First-principles data

At the GGA-PBEsol level, Os4BaKP4 (Cmmm) shows a rise of pressure for each kelvin at fixed volume and 300 K by PBEsol of 2.22 MPa/K and an absolute value of the change of pressure for each kelvin at fixed volume and 300 K by PBEsol of 2.22 MPa/K.

At the GGA-PBEsol level, Os2NdB2 (Fddd) shows a rise of pressure for each kelvin at fixed volume and 300 K by PBEsol of 2.65 MPa/K and an absolute value of the mean linear thermal expansion at 300 K by PBEsol of 4.3 10⁻⁶/K.